Calculated properties

formula, space group, system, method, remark, result
Co4Ru2MoNb, Cmmm, -, SevenNet-0 (machine-learned potential), -, G_Hill 44.13 GPa; Young's modulus E in the Hill approximation 124.4 GPa; Poisson's ratio from the Hill-averaged bulk and shear moduli 0.409; longitudinal wave velocity of the polycrystalline aggregate 5.325 km s⁻¹; S-wave velocity of the polycrystalline material 2.090 km s⁻¹; θD from the mean sound velocity 300.9 K
ordered TiSe0.75S0.25, C2, on the lattice of Zr4Se3S, r2SCAN meta-GGA, -, G_Hill 51.46 GPa; Young's modulus E in the Hill approximation 117.2 GPa; Poisson's ratio from the Hill-averaged bulk and shear moduli 0.139; longitudinal wave velocity of the polycrystalline aggregate 5.016 km s⁻¹; S-wave velocity of the polycrystalline material 3.248 km s⁻¹; θD from the mean sound velocity 393.6 K
Co2PtAl5, I4/mmm, -, EAM (force field), doubtful: it relaxed to a cell whose proportions differ from the given one's by over 8%, G_Hill 48.11 GPa; Young's modulus E in the Hill approximation 129.4 GPa; C11 185.8 GPa; C12 117.0 GPa; C13 118.2 GPa; C33 173.7 GPa
BiAl3Te2, I4/mmm, -, MACE-MPA-0 (machine-learned potential), -, G_Hill 26.37 GPa; Young's modulus E in the Hill approximation 65.92 GPa; C11 74.67 GPa; C12 41.02 GPa; C13 15.62 GPa; C33 101.8 GPa
Mn6CN2, P-31m, at 10 GPa, r2SCAN meta-GGA, doubtful, G_Hill 117.2 GPa; Young's modulus E in the Hill approximation 301.5 GPa; C11 368.7 GPa; C12 164.9 GPa; C13 155.9 GPa; C33 422.9 GPa
TaNi, Pm-3m, -, EAM (force field), doubtful: the cell is unstable against strain in DFT, G_Hill 34.93 GPa; Young's modulus E in the Hill approximation 97.55 GPa; C11 162.5 GPa; C12 154.3 GPa; C44 97.63 GPa; Poisson's ratio from the Hill-averaged bulk and shear moduli 0.397
Zn2MgSSe2, Imm2, -, MACE-MPA-0 (machine-learned potential), -, G_Hill 23.61 GPa; Young's modulus E in the Hill approximation 62.09 GPa; Poisson's ratio from the Hill-averaged bulk and shear moduli 0.315; longitudinal wave velocity of the polycrystalline aggregate 4.650 km s⁻¹; S-wave velocity of the polycrystalline material 2.417 km s⁻¹; θD from the mean sound velocity 280.6 K
ZrRuSr2O6, P4/mmm, -, SevenNet-l3i5 (machine-learned potential), -, G_Hill 79.68 GPa; Young's modulus E in the Hill approximation 205.2 GPa; C11 328.1 GPa; C12 94.03 GPa; C13 78.09 GPa; C33 296.3 GPa
TaSc6O12, R-3, -, SevenNet-l3i5 (machine-learned potential), -, G_Hill 53.95 GPa; Young's modulus E in the Hill approximation 143.9 GPa; C11 205.0 GPa; C12 114.4 GPa; C13 103.1 GPa; C33 252.2 GPa
Be4CdS3Te2, Imm2, -, r2SCAN meta-GGA, -, G_Hill 40.12 GPa; Young's modulus E in the Hill approximation 101.5 GPa; Poisson's ratio from the Hill-averaged bulk and shear moduli 0.265; longitudinal wave velocity of the polycrystalline aggregate 5.436 km s⁻¹; S-wave velocity of the polycrystalline material 3.073 km s⁻¹
GaAlNi3W, P4mm, -, PET-OMat-S (machine-learned potential), -, G_Hill 54.81 GPa; Young's modulus E in the Hill approximation 149.5 GPa; Poisson's ratio from the Hill-averaged bulk and shear moduli 0.363; longitudinal wave velocity of the polycrystalline aggregate 5.035 km s⁻¹; S-wave velocity of the polycrystalline material 2.331 km s⁻¹; θD from the mean sound velocity 336.6 K
Sn6NO, R-3, on the lattice of V6NO, PET-OMat-S (machine-learned potential), -, G_Hill 32.14 GPa; Young's modulus E in the Hill approximation 94.03 GPa; C11 491.8 GPa; C12 396.4 GPa; C13 399.4 GPa; C33 433.3 GPa
InCuCl4, C2/m, -, optB88-vdW, -, G_Hill 7.72 GPa; Young's modulus E in the Hill approximation 20.97 GPa; Poisson's ratio from the Hill-averaged bulk and shear moduli 0.358
Al3Ru4Ti, Cmcm, -, MACE-MPA-0 (machine-learned potential), -, G_Hill 114.5 GPa; Young's modulus E in the Hill approximation 287.0 GPa; highest zone-center phonon frequency of the computed cell 322.1 cm⁻¹; total energy with respect to the I4/mmm-ordered phase 12.95 meV atom⁻¹; Poisson's ratio from the Hill-averaged bulk and shear moduli 0.253; longitudinal wave velocity of the polycrystalline aggregate 6.602 km s⁻¹
CdCu2GeSeS3, P1, P1 order with 50% unlike pairs, MACE-MPA-0 (machine-learned potential), -, G_Hill 22.05 GPa; Young's modulus E in the Hill approximation 58.90 GPa; highest zone-center phonon frequency of the computed cell 328.3 cm⁻¹; energy per atom referenced to the Cm-ordered phase with 67% unlike pairs 14.67 meV atom⁻¹; Poisson's ratio from the Hill-averaged bulk and shear moduli 0.336; longitudinal wave velocity of the polycrystalline aggregate 4.328 km s⁻¹
CuPd7, Fm-3m, -, GFN1-xTB (tight binding), -, G_Hill 16.80 GPa; Young's modulus E in the Hill approximation 48.47 GPa; C11 155.5 GPa; C12 131.7 GPa; C44 21.19 GPa; Poisson's ratio from the Hill-averaged bulk and shear moduli 0.442
AgCu7, Fm-3m, on the lattice of Pd7Ag, r2SCAN meta-GGA, doubtful, G_Hill 25.81 GPa; Young's modulus E in the Hill approximation 63.02 GPa; C44 35.89 GPa; Poisson's ratio from the Hill-averaged bulk and shear moduli 0.221; longitudinal wave velocity of the polycrystalline aggregate 3.087 km s⁻¹; S-wave velocity of the polycrystalline material 1.849 km s⁻¹
ScHfIn, P4/nmm, -, PET-MAD-S 1.6 (machine-learned potential), -, G_Hill 30.87 GPa; Young's modulus E in the Hill approximation 80.55 GPa; C11 98.49 GPa; C12 64.21 GPa; C13 37.98 GPa; C33 141.7 GPa
MgCu6Ge, P4/mmm, -, PET-OMat-S (machine-learned potential), -, G_Hill 33.28 GPa; Young's modulus E in the Hill approximation 90.96 GPa; C11 134.1 GPa; C12 95.17 GPa; C13 108.6 GPa; C33 131.7 GPa
InPd7, I4/mmm, -, MACE-MPA-0 (machine-learned potential), -, G_Hill 45.85 GPa; Young's modulus E in the Hill approximation 124.0 GPa; C11 174.8 GPa; C12 118.1 GPa; C13 126.6 GPa; C33 167.7 GPa
Cd5Mg2S5Se2, R3m, -, PET-OMAD-S (machine-learned potential), -, G_Hill 36.92 GPa; Young's modulus E in the Hill approximation 94.67 GPa; C11 119.6 GPa; C12 46.15 GPa; C13 50.47 GPa; C33 118.2 GPa
RbPbBi, P63mc, on the lattice of RbSnBi, SevenNet-0 (machine-learned potential), -, G_Hill 5.22 GPa; Young's modulus E in the Hill approximation 13.88 GPa; C11 20.65 GPa; C12 12.00 GPa; C13 9.76 GPa; C33 18.53 GPa
Mg3Zn4Se3Te4, R3m, -, PET-MAD-S 1.6 (machine-learned potential), -, G_Hill 20.11 GPa; Young's modulus E in the Hill approximation 52.34 GPa; C11 74.04 GPa; C12 28.47 GPa; C13 25.73 GPa; C33 88.78 GPa
ordered Mg0.25Zn0.75S0.5Se0.5, Pmm2, -, DFT (PBEsol), -, G_Hill 25.95 GPa; Young's modulus E in the Hill approximation 68.84 GPa; Poisson's ratio from the Hill-averaged bulk and shear moduli 0.326; longitudinal wave velocity of the polycrystalline aggregate 4.863 km s⁻¹; S-wave velocity of the polycrystalline material 2.470 km s⁻¹
PtK4P2, R-3m, -, PET-OMat-S (machine-learned potential), -, G_Hill 7.73 GPa; Young's modulus E in the Hill approximation 20.13 GPa; C11 29.54 GPa; C12 11.69 GPa; C13 8.97 GPa; C33 34.53 GPa
BaHfAs2O8, C2/m, -, MACE-MPA-0 (machine-learned potential), -, G_Hill 32.56 GPa; Young's modulus E in the Hill approximation 80.88 GPa; Poisson's ratio from the Hill-averaged bulk and shear moduli 0.242; longitudinal wave velocity of the polycrystalline aggregate 4.413 km s⁻¹; S-wave velocity of the polycrystalline material 2.574 km s⁻¹; θD from the mean sound velocity 332.4 K
Al2Ga2Sc3N7, R3m, -, PET-OMAD-S (machine-learned potential), -, G_Hill 144.5 GPa; Young's modulus E in the Hill approximation 355.3 GPa; C11 435.3 GPa; C12 121.5 GPa; C13 93.73 GPa; C33 479.9 GPa
ordered Zr0.5Ti0.5AsSe, C2/m, -, PET-OMAD-S (machine-learned potential), -, G_Hill 62.34 GPa; Young's modulus E in the Hill approximation 153.2 GPa; highest zone-center phonon frequency of the computed cell 283.7 cm⁻¹; total energy with respect to the Imm2-ordered phase 1.020 meV atom⁻¹; Poisson's ratio from the Hill-averaged bulk and shear moduli 0.229; longitudinal wave velocity of the polycrystalline aggregate 5.182 km s⁻¹
CdPb4S2Se3, R3m, -, PET-OMat-S (machine-learned potential), -, G_Hill 16.82 GPa; Young's modulus E in the Hill approximation 45.34 GPa; C11 66.14 GPa; C12 41.65 GPa; C13 39.34 GPa; C33 73.05 GPa
PtNi2Cu3, Amm2, -, EAM (force field), -, G_Hill 60.01 GPa; Young's modulus E in the Hill approximation 160.2 GPa; Poisson's ratio from the Hill-averaged bulk and shear moduli 0.335; longitudinal wave velocity of the polycrystalline aggregate 4.491 km s⁻¹; S-wave velocity of the polycrystalline material 2.236 km s⁻¹; θD from the mean sound velocity 330.0 K
Co5FeGe2, I4/mmm, -, MACE-MPA-0 (machine-learned potential), -, G_Hill 37.62 GPa; Young's modulus E in the Hill approximation 106.1 GPa; C11 318.0 GPa; C12 87.44 GPa; C13 171.9 GPa; C33 275.2 GPa
AlGa6P6Sb, R3m, -, PET-MAD-S 1.6 (machine-learned potential), -, G_Hill 44.69 GPa; Young's modulus E in the Hill approximation 111.4 GPa; C11 138.1 GPa; C12 43.46 GPa; C13 35.05 GPa; C33 155.5 GPa